compound  functional  remark  σ[ε(+1/0)], site-to-site [eV]  σ[ε(0/-1)], site-to-site [eV]  std. dev. among sites of the +1/0 transition energy level w.r.t. the VBM [eV]  std. dev. among sites of the 0/-1 transition energy level w.r.t. the VBM [eV]
nitrogen incorporated in place of oxygen in an amorphous InGaZnO4 network quenched at 270 kelvin per picosecond  HISS  a learned potential made the glass; not checked against measurements, and a related check on crystals missed; a single hole may be bound too weakly  0.41  0.46  0.43  0.45